DFT results

AlH2(Me-amd)* on Al–Rh-terminated RhAl(110), Me-amd: N,N'-dimethylacetamidinate by rev-vdW-DF2 → C-C bond length of the adsorbed species 1.49 Å, Al–H bond length in the adsorbate 1.98 Å
Al(Me-amd)Cl adsorbed on Al-terminated RuAl(100), Me-amd: N,N'-dimethylacetamidinate by rev-vdW-DF2 → C-C bond length of the adsorbed species 1.52 Å, Al–Cl bond length in the adsorbate 2.16 Å
Ti(C2H4)Br3 adsorbed on Al-terminated γ-TiAl(110) by rev-vdW-DF2 → C-C bond length of the adsorbed species 1.53 Å
Ti(C2H5)Cl3/Al3Ti(110) (Al-terminated) by rev-vdW-DF2 → C-C bond length of the adsorbed species 1.54 Å, longest Ti–Cl bond in the adsorbed species 2.47 Å
SiH3N(C(CH3)(NCH3))(CH3) on Ni/Si-terminated NiSi(111) by rev-vdW-DF2 (remark: some starts fell apart, so it may be short-lived) → C-C bond length of the adsorbed species 1.52 Å, N–Si bond length in the adsorbate 1.86 Å, longest Si–H bond in the adsorbed species 1.63 Å
adsorbed CH3CH2CH3 on Ir(211) by rev-vdW-DF2 → C-C bond length of the adsorbed species 1.52 Å, C–H bond length in the adsorbate 1.14 Å